DFT results

| Crystal | Symmetry | System | Theory | Remark | Ionization potential [eV] |
|---|---|---|---|---|---|
| (10-10) NaSm$_3$SiS$_7$ surface | P6$_3$, no. 173 | terminated by S over S and Sm, from the bulk band edges | HSE06 | 4f levels left out | 6.5 |
| (10-10) BaZn$_3$(BO$_3$)$_2$F$_2$ surface | P-3, no. 147 | terminated by ZnF (out of ZnBF) over O, B (out of ZnBF) and O, from the bulk band edges | r2SCAN | - | 7.7 |
| (1-10) SrVF$_6$ surface | P-1, no. 2 | terminated by F over F and F, from the bulk band edges | HSE06 | - | 8.9 |
| CaTiN2 | Pmmn | (100) surface, ending in CaTiN2 over CaTiN2, from the bulk band edges | HSE06 | - | 4.1 |